| formula | symmetry | system | theory | volume per atom [Å3/atom] |
|---|---|---|---|---|
| L12 Fe3Ni | Pm-3m | - | MACE-MPA-0 (machine-learned potential) | 11.6 |
| LiCuInS3 | Imm2, no. 44 | at 6 GPa | PBEsol | 17.1 |
| InGa3SeS3 | P3m1, no. 156 | -3% uniaxial strain along [0001] | PET-OMAD-S+D3(BJ) (machine-learned potential) | 21.5 |
| SrSnO2 | P4mm, no. 99 | - | rev-vdW-DF2 | 16.9 |